{"formula": "Sn5Ga20O39Te", "sg": "Cm", "xc": "r2SCANh", "volume per atom [A^3/atom]": 11.6}